DFT results

| Crystal | Symmetry | Theory | Result |
|---|---|---|---|
| lanthanum iridium phosphide LaIrP2 | R-3m | r2SCAN | field gradient Vzz (La) 5.75 ×10²¹ V/m²; field gradient's asymmetry (La) 0.00; quadrupole coupling size (La) 28.6 MHz; highest NQR line (La) 6.14 MHz; field gradient Vzz (P) -1.00 ×10²¹ V/m²; field gradient's asymmetry (P) 0.00 |
| strontium mercury fluoride SrHg4F10 | I4/m | r2SCAN | computed least direct gap 2.14 eV; computed band gap with spin-orbit coupling 1.81 eV |
| YbAuGaAl2 intermetallic | I4mm | r2SCAN | interband ε2 (0.5 eV) 95; interband ε2 (0.75 eV) 44; interband ε2 (1 eV) 16; interband ε2 (1.25 eV) 14; interband ε2 (1.5 eV) 19; interband ε2 (2 eV) 18 |
| CrSnSbO6 | P42nm | r2SCAN+U | electron effective mass 0.36 m_e |
| YbFe4Cm3O12 | Pm | r2SCAN+U | other spins edge below the valence band top 0.05 eV; other spins edge above the conduction band bottom 2.18 eV |
| calcium tin sulfide CaSnS3 | Pnma | r2SCAN | electron density of states mass 0.99 m_e; effective density of conduction states at 300 K 2.5e+19 per cm³; distance to the next conduction band 0.14 eV; hole mass 0.86 m_e; hole density of states mass 2.9 m_e; effective density of valence states at 300 K 1.2e+20 per cm³ |
| CePu2I6 | C2/m | r2SCAN+rVV10 | volume 39.6 Å³/atom |
| LaIr3Al2 intermetallic | P6/mmm | r2SCAN | plasma frequency 5.49 eV; rms Fermi velocity 5.80 ×10⁵ m/s; resistivity times mean free path 11.1 ×10⁻¹⁶ Ω m²; lowest plasma frequency 3.32 eV; highest plasma frequency 8.27 eV; resistivity times mean free path along best axis 5.42 ×10⁻¹⁶ Ω m² |